First-principles data

KRb3CdP2 (No. 160) by GGA-PBEsol -> CBM effective mass 0.26 mₑ
Hf3Pd2Al7 (C2/m), neutral Hf vacancy (20-fold site), 36-atom cell by r²SCAN -> DOS near EF (about ±0.4 eV) 0.357 states/eV per atom
Ca4MgAu (No. 216) by BEEF-vdW (remark: doubtful: it includes the strain energy of another functional's geometry) -> E_form -0.35 eV per atom
In4P2AsSb (No. 156) by HISS -> computed VBM–CBM gap 0.20 eV
HfNbS2Te2 (No. 10), 2D form, 1 monolayer by HSE06+D3(BJ) -> computed VBM–CBM gap 0.00 eV
Mo2SSe2Te, 2D form by r²SCAN -> unit-cell parameter a 3.342 angstrom, cell length b 5.770 angstrom, thickness excluding van der Waals radii 3.578 angstrom
Mg2HgSe2Te (Cmc21) by GGA-PBEsol -> elastic-constant Debye temperature TD 176.7 K
1T-silicon ditelluride, Se-on-Si substitution (SeSi), x_Se = 25% by HISS -> DOS near EF (about ±0.4 eV) 0.230 states/eV per atom
WSi4C5 (R3m) by GFN1-xTB (tight binding) -> incompressibility 193 GPa
HfAu2 (No. 139) by GGA-PBEsol -> DOS near EF (about ±0.4 eV) 0.451 states/eV per atom
CdSnSiO5 (No. 15), Ga-on-Si substitution (GaSi), 1 of 4 replaced by BLYP -> computed largest Eg near the Fermi energy 2.104 eV, computed occupied-unoccupied gap 0.076 eV
ordered Zn0.75Hg0.25S (No. 186) by HSE -> computed VBM–CBM gap 2.43 eV
IrCo2Ag (No. 166) by vdW-DF-cx -> DOS near EF (about ±0.2 eV) 0.907 states/eV per atom, spin polarisation near the Fermi level -34.10 %, largest single-site spin moment (m_max) 1.651 μ_B
InCdTiCl6 (No. 149) by GGA-PBEsol -> E_form -1.29 eV per atom
Ti6RhCu (No. 69), Ag-on-Cu substitution (AgCu), 1 of 4 replaced by MACE-MPA-0 (machine-learned potential) -> energy of substitution 0.49 eV
Ca2RhAl3 (No. 194), neutral Ca vacancy (VCa), supercell size: 36 atoms, reference: pure elements by r²SCAN -> energy of formation 2.26 eV
Sc4TiN4 (No. 87), W-on-Sc substitution (WSc), 1 of 16 replaced by HSE (remark: doubtful: it includes the strain energy of another functional's geometry) -> energy of substitution 2.85 eV
Ga7P2As5 (No. 119) by HSE -> computed largest Eg near the Fermi energy 1.719 eV, computed occupied-unoccupied gap 1.719 eV
Mn2Pd3 (I4/mmm), (001) surface, 15.5 Å film by BLYP (remark: not the ground state) -> work function Φ 4.31 eV
ordered AlP0.5As0.5 (No. 160), neutral As vacancy (VAs) (site 4 of 4), calculated in a cell of 48 atoms by HSE -> computed largest Eg near the Fermi energy 0.863 eV, computed occupied-unoccupied gap 0.000 eV, total spin magnetic moment of the cell 1 μ_B, largest single-site spin moment (m_max) 0.071 μ_B
V2Ru3Zn (No. 123) by GGA-PBEsol -> DOS near EF (about ±0.4 eV) 0.688 states/eV per atom
Nb4CuSi (P4/mcc), Pd substituting for Cu, 1 in 8 by r²SCAN -> unit-cell parameter a 6.234 angstrom, unit-cell edge length c 5.015 angstrom, mean distance between the dopant and its 10 nearest neighbours 2.668 angstrom, per-atom volume change ΔV/V0 0.527 %
layered hexagonal MgMoN2, Sc-on-Mg substitution (ScMg), 1 of 8 replaced by r2SCAN+rVV10 (remark: doubtful: the moment doesn't fit the electron count, so bands are partly filled on this k-mesh) -> total spin magnetic moment of the cell 0.888 μ_B, largest single-site spin moment (m_max) 0.084 μ_B
tetragonal perovskite lead titanate, Ce-on-Ti substitution (CeTi), x_Ce = 12.5% by B1WC -> computed largest Eg near the Fermi energy 2.769 eV, computed occupied-unoccupied gap 2.769 eV